First-principles data

| Compound | Symmetry | Case | Functional | Result | lab value |
|---|---|---|---|---|---|
| CrNi2O5 | Cmcm | - | r2SCAN | maximum spin magnetic moment on a single atom 2.180 μB | - |
| NiCuK2F6 | P4mm | - | r2SCAN | maximum spin magnetic moment on a single atom 1.770 μB | - |
| CeRuPO | P4/nmm | at 5 GPa | PBEsol | maximum spin magnetic moment on a single atom 0.311 μB | - |
| CrMgB3O7 | Cmme | - | PBE+U | maximum spin magnetic moment on a single atom 2.960 μB | - |
| VTi2HfO8 | Pmmm | [010]–[001] shear strain: +5.4% | PBE | maximum spin magnetic moment on a single atom 0.829 μB; E(ε) − E(0) 4.478 meV atom⁻¹; shearing stress 2.430 GPa | - |
| La2MnAlO6 | P4/mmm | at 5 GPa | PBEsol | maximum spin magnetic moment on a single atom 2.793 μB | - |
| nickel oxide | R-3m | - | PBEsol | maximum spin magnetic moment on a single atom 1.263 μB | ordered moment 2 μB (rhombohedral, for Ni, neutron diffraction) |
| cerium vanadate | I41/amd | ε_biax = +1.6% in the (100) plane | PBE | maximum spin magnetic moment on a single atom 0.798 μB; E(ε) − E(0) 5.539 meV atom⁻¹; average of the two in-plane principal stresses (tension taken as positive) 3.916 GPa | - |